bare W(110) surface, reaction AlMe2(OiPr) → AlMe(OiPr)* + Me* (AlMe2(OiPr) = isopropoxodimethylaluminium) at a full inhibitor layer of aniline (bound by aniline → C6H6N* + ½ H2; 2.7 per nm²), 1.48 nm² cell by rev-vdW-DF2//r2SCAN+rVV10 (remark: not checked against measurements; an unconfirmed saddle; the inhibitors move aside, over an unknown barrier; the top may be a constrained point on the way into the layer) -> transition-state energy (relative to the separated reactants) 0.06 eV, activation barrier (from the adsorbed state) 1.12 eV, shift of the transition-state energy by the inhibitor (inhibited less uninhibited surface, each at its best site) 2.61 eV
a-SiO2 with a surface OH coverage of 4.1 per nm², reaction [C8H17O3P]H* + HfCl4 → [C8H17O3P]HfCl3* + HCl at a full inhibitor layer of octylphosphonic acid (bound by OctPO3H2 + OH* → PC8H18O3* + H2O; 4.1 per nm²), less one molecule per cell,, 1.45 nm² cell by ωB97M-V//r2SCAN+rVV10 (remark: not checked against measurements; a higher saddle may lie on the way; from a constrained structure, not a true saddle; one patch of a glass that a learned potential made; the products lie above the transition state; the reference layer relaxed to a lower form; the slab has a lower form) -> transition-state energy (relative to the separated reactants) -0.49 eV
amorphous TiO2 at 4.1 OH per nm² with surface O-MoOCl3* formed via O-H* + MoOCl4 → O-MoOCl3* + HCl, H2 adsorbed, 1.46 nm² cell by optB88-vdW//r2SCAN+rVV10 (remark: not checked against measurements; one patch of a glass that a learned potential made) -> molecular adsorption energy (negative if bound) -0.08 eV
Si0.5Ge0.5(100)-(2×1), with one Cl on each dimer atom, reaction SiH3Cl → SiH3* + Cl* (opening one of the surface's Si-Ge bonds), 1.22 nm² cell by r2SCAN+rVV10 (remark: one random arrangement of the alloy) -> Si-Ge distance at the transition state (a bond that the reaction forms) 2.68 Å, Cl-Si distance at the transition state (a bond that the reaction forms) 2.21 Å, Si-Cl distance at the transition state (a bond that the reaction breaks) 2.33 Å, Ge-Si distance at the transition state (a bond that the reaction breaks) 3.41 Å, lower bound on the transition state's imaginary frequency 161 cm-1
clean TiN(100), trimethylgallium adsorbed on a full inhibitor layer of butanethiol (bound by BuSH → C4H9S* + ½ H2; 5.6 per nm²), less one molecule per cell,, 1.78 nm² cell by optB88-vdW//r2SCAN+rVV10 (remark: not checked against measurements; the reference layer relaxed to a lower form) -> molecular adsorption energy (negative if bound) -0.54 eV
amorphous WO3 with an OH density of 4.1 nm⁻², as a model of native W oxide, reaction O-[C5H13O2Si]* + MoO2Cl2 → O-MoOCl2(O[C5H13O2Si])* at a full inhibitor layer of trimethoxy(propyl)silane (bound by Si(nPr)(OMe)3 + H* → SiC5H13O2* + CH4O; 2.0 per nm²), less one molecule per cell,, 1.46 nm² cell, gas at 10 Pa by transition-state theory on ωB97M-V//r2SCAN+rVV10 (remark: not checked against measurements; from a constrained structure, not a true saddle; one patch of a glass that a learned potential made; with estimated vibrations) -> log10 of the rate constant of the reaction from the adsorbed state in s⁻¹ (400 °C) -1.3
bare Cu(111) surface, SiH3(NSi2H6) adsorbed on a full inhibitor layer of aniline (bound by aniline → C6H6N* + ½ H2; 5.4 per nm²), less one molecule per cell,, 1.48 nm² cell by rev-vdW-DF2//r2SCAN+rVV10 (remark: not checked against measurements) -> molecular adsorption energy (negative if bound) -0.32 eV
amorphous MoO3, OH coverage 4.1 nm⁻² (native MoOx model), reaction O-H* + Ru(EtCp)2 → O-Ru(EtCp)* + EtCpH (Ru(EtCp)2 = bis(ethylcyclopentadienyl)ruthenium) at a full inhibitor layer of butanethiol (bound by BuSH + OH* → C4H9S* + H2O; 4.1 per nm²), less one molecule per cell,, 1.46 nm² cell by rev-vdW-DF2//r2SCAN+rVV10 (remark: not checked against measurements; a spectator ligand has slipped on or left its metal; its electronic state is in doubt; one patch of a glass that a learned potential made; other bonds change too) -> reaction energy (from the separated reactants to the adsorbed products) 0.69 eV